| Compound | Space group | Theory | Remark | Volume per atom [Å³ per atom] |
|---|---|---|---|---|
| Ti6W5Al | Immm | PET-OMat-S (machine-learned potential) | - | 16 |
| BaAs2O6 | C2/c, no. 15 | PBEsol | - | 14 |
| LiMnAu4Zn2 | P4/mmm, no. 123 | PET-OMat-S (machine-learned potential) | not the ground state | 16 |
| ordered AlAs0.8P0.2 | I-4, no. 82 | PBEsol | - | 22 |